Computed values

rev-vdW-DF2 gives an ordered monolayer of the thiol C11H24S (R-SH → RS* + ½ H2, R = undecyl) on bare Cu(111) (5.21 molecules per nm², 2 per cell) (remark: not checked against measurements) a work function of the uncoated surface of 5.07 eV.

r2SCAN+rVV10 on rev-vdW-DF2 geometries gives an ordered monolayer of the carboxylic acid C12H24O2 (R-COOH → RCOO* + ½ H2, R = undecyl) on adsorbate-free Mo(110) surface (coverage 4.09 molecules nm⁻², 2 per surface cell) (remark: not checked against measurements) a work function of the uncoated surface of 4.77 eV.